VW2CN2 in P3m1; DFT (r2SCAN); density of states within about 0.4 eV of the Fermi level 0.328 states/eV per atom
Mo2WNb3, (010) thin film, about 8 Å thick ({100} on the underlying tetragonal axes), with Re for the outermost Mo; DFT (r2SCAN); density of states within about 0.2 eV of the Fermi level 0.973 states/eV per atom
Zn4CdSe2Te3 in Cm, No. 8, (010) slab, 4.2 Å film; hybrid DFT (HSE06); electron affinity 2.98 eV
Co3Si in I4/mcm, No. 140, (101) slab, 6.0 Å film; hybrid DFT (HSE06) (remark: doubtful: it includes the strain energy of another functional's geometry); surface energy 1.58 J/m2
Sn3TiSSe7 in Pm, No. 6, antimony substituting for selenium (SbSe) (site 3 of 7), 1 in 14; HSE06+D3(BJ); calculated gap between filled and empty levels 0.000 eV
Ni3CaSi2 in P6/mmm, No. 191, neutral nitrogen in an interstitial position (N_{i}), 36-atom cell, from the pure elements; MACE-MPA-0 (machine-learned potential); defect formation energy 0.01 eV
ZnPd4Ti4 in I4/mmm, No. 139, neutral palladium vacancy (VPd), 27-atom cell; DFT (r2SCAN); mean outward shift of the defect site's first shell of neighbours -0.041 Å; largest shift of a host atom 0.325 Å
Sc6Cu5Zn in Cmmm, (010) surface, 6.8 Å film; DFT (PBEsol); surface energy 1.46 J/m2
TiK2Br4I2 in C2/m, No. 12, (001) slab, 18.7 Å film; rev-vdW-DF2; ionization energy 6.13 eV
WMnAl2O8 in Cmmm, No. 65, neutral oxygen vacancy (VO) (next to 1 Al, 1 Mn and 1 W), 48-atom cell; DFT (r2SCAN); mean outward shift of the defect site's first shell of neighbours 0.216 Å; largest shift of a host atom 0.340 Å
HgCd5S3Se3 in P3m1, No. 156, neutral cadmium antisite on the mercury site (CdHg), 48-atom cell; HISS+SOC; calculated widest gap near the Fermi level 1.422 eV; calculated gap between filled and empty levels 1.422 eV
GaTi2 in Cmcm, No. 63, (001) slab, 11.3 Å film; r2SCAN+SOC (remark: doubtful: it includes the strain energy of another functional's geometry); surface energy 1.97 J/m2